DFT results

the gas-phase dissociation ZnMe(NMe2)⁻ → ZnMe + NMe2⁻; ωB97M-V//ωB97X-D3(BJ) (remark: not checked against measurements; the ion is at best metastable); 0 K dissociation energy 2.16 eV
a free-standing (100) film of 8 cation layers cut from cubic (Fm-3m) HfO2, bare, held to its symmetry; r²SCAN+rVV10 (remark: the same calculation in HSE06 missed its lab check; keeps its phase only while its symmetry is held; the k-mesh can miss a band edge); depth of the bulk valence band maximum below the average of the two surface vacuum levels 8.14 eV
amorphous 1:4:1 indium-gallium-zinc oxide, interstitial H (charge -1); r²SCAN (remark: not checked against measurements; a learned potential made the glass; without the cell's charged background, about 0.2 eV higher per unit of positive charge; with the core hole its sign may differ; some sites include a lasting rearrangement of the glass; most sites probably have a lower form); O 1s core-level shift ΔE_B in the initial-state approximation, averaged over all O within 4 Å of the defect and referenced to those atoms without the defect (mean value for 8 sites) -0.16 eV; initial-state O 1s binding energy shift (averaged over O atoms within 4 Å of the defect, relative to the same atoms in the defect-free structure, minimum of 8 sites) -0.26 eV; initial-state O 1s ⟨E_B(with defect) − E_B(without defect)⟩ over the same O atoms within 4 Å of the defect (maximum of 8 sites) 0.03 eV
oxygen interstitial (O_i) in low-density amorphous InGaZnO₄, density 5.24 g/cc, at a site where it rests at charge 0 as a peroxide ion, with O bonded to Ga at 1.89 Å, Zn at 2.11 Å, and O bonded to Ga at 1.93 Å, Zn at 2.18 Å, Fermi level at the conduction band minimum, against ½O2; r²SCAN (remark: a learned potential made the glass; not checked against measurements, and a related check on crystals missed; one site in one model); energy of formation for charge state 0 0.63 eV; energy of formation for charge state -2 -1.29 eV
decomposition of adsorbed SiH₂N(C(CH₃)(NCH₃))(CH₃) to adsorbed SiHN(C(CH₃)(NCH₃))(CH₃) and adsorbed H over Cu(111); RPBE//rev-vdW-DF2 (remark: not checked against measurements); reaction energy for separately adsorbed reactants and products 0.18 eV
α-quartz SiO2(0001) with 9.7 geminal silanols per nm², reaction O-H* + SiMe3(NMe2) → O-SiMe3* + HNMe2 (first ligand exchange), 1.44 nm² cell; HSE06-D3(BJ)//r²SCAN+rVV10 (remark: not checked against measurements); adsorption energy before reaction (negative if bound) -0.78 eV; energy of the separated products relative to the separated reactants -0.87 eV; energy change from separated reactants to products still adsorbed on the surface -1.21 eV; desorption energy of the gas-phase product 0.33 eV
gaseous ZrF3Cl, name: chlorotrifluorozirconium; r²SCAN-D4//ωB97X-D3(BJ) (remark: not checked against measurements); adiabatic ionization energy 11.85 eV; adiabatic EA 0.85 eV; vertical detachment energy (VDE) of the anion 1.99 eV
Al7 B1 N8 in Cm, Sb on the Al site (Sb_Al), an ordered alloy, on the 4b site with 4 N neighbours at a mean 1.90 Å; r²SCAN with HSE06 band edges (remark: a charge may not be stable); zero-phonon line energy E_ZPL for capture of a hole by the defect with charge +1 2.76 eV; relaxation energy for hole capture in charge state +1 1.20 eV; mean phonon energy E_ph for capture of a hole by the +1 charge state 67 meV; lower bound to the Huang-Rhys S factor for hole capture at a centre in charge state +1 17.8; classical barrier height E_b for nonradiative h⁺ capture at q = +1 0.51 eV; luminescence band width at 300 K for capture of a hole by the defect with charge +1 0.72 eV
zinc-blende Ge₀.₅Si₀.₅ in F4̄3m, Ga on the Ge site (Ga_Ge), ordered model, charge -1, no free-carrier scattering, 1e20 defects/cm³; PBEsol (partly with r²SCAN force constants) + T-matrix and Boltzmann transport (remark: the same calculation in r2SCAN missed its lab check on dopants that give free carriers; the real, disordered material conducts heat much less well); phonon thermal conductivity at 300 K with the defect's mass mismatch but unchanged force constants 109 W m⁻¹ K⁻¹; lattice thermal conductivity at 300 K with defect scattering from force-constant changes only 97.3 W m⁻¹ K⁻¹
gas-phase reaction Ti(SH)4 → Ti(SH)3 + SH; PBE0-D3(BJ) (remark: not checked against measurements); BDE at 298 K 295.2 kJ mol⁻¹; ΔS of reaction at T = 298 K and p = 1 bar 176 J/(mol K)
2H-AlN, Pd on the Al site (Pd_Al), in its lowest form at each charge; HSE06 (remark: not checked against measurements); ΔE_form at ε_vol = -1.5% (hydrostatic), q = +1, E_F at VBM 104 meV; ΔE_form at ε_vol = +1.5% (hydrostatic), q = +1, E_F at VBM -101 meV; ΔE_form (-2% biaxial strain, (001) plane, q = +1, E_F at VBM) 212 meV; ΔE_form (+2% biaxial strain, (001) plane, q = +1, E_F at VBM) -221 meV; strain-induced shift in formation energy for the lowest-energy defect orientation, uniaxial stress along [100], -1% strain, q = +1, E_F = E_VBM 32 meV; strain-induced shift in formation energy for the lowest-energy defect orientation, uniaxial stress along [100], +1% strain, q = +1, E_F = E_VBM -38 meV
asymmetric 35.4° grain boundary (1 -4 1)/(-11 -4 5) (Σ27) in fcc Ag; r²SCAN; ΔV/A 0.32 Å; nearest-neighbor Ag-Ag distance (shortest) 2.67 Å
the gas-phase dissociative electron attachment e⁻ + iPrNH2 → iPr⁻ + NH2, parent molecule: isopropylamine; CCSD(T)//ωB97X-D3(BJ) (remark: not checked against measurements); thermochemical onset at 0 K 3.83 eV
substitutional Nb on the Mo site next to Se vacancy in freestanding 2H-MoSe₂ monolayer; HSE06 (remark: not checked against measurements); formation energy when neutral (from bcc Nb, bcc Mo and solid Se) 2.18 eV
Al₂O₃ glass, reaction Al-O + NH3 → Al-NH2 + H-O of one molecule with one Al-O bond, at one 1.77 Å bond picked as typical, with the attacked Al bonded to 4 O, and the leaving O to 3 Al at angles of 115° and 118° to the bond; transition-state theory on r²SCAN+rVV10 (remark: not checked against measurements; a learned potential made the glass; other bonds change too; the search is unsure in glasses with a metal; includes the molecule's move from another atom, where it may react more easily; rough, as the saddle's unstable mode wasn't resolved; the attacked bond doesn't fully break; a higher saddle may lie on the way; no tunnelling or back reaction); log10 of the reaction rate constant k in s⁻¹ at 400 °C, starting from the molecular precursor state beside the bond 2.7; log10 of the reaction rate constant k in s⁻¹ at 900 °C, starting from the molecular precursor state beside the bond 7.0
gas-phase reaction Ru(EtCp)Et(CO)2 + H2 → Ru(EtCp)H(CO)2 + C2H6; ωB97M(2)//PBE0-D3(BJ) (remark: not checked against measurements); ΔH_rxn at 298 K -76.5 kJ mol⁻¹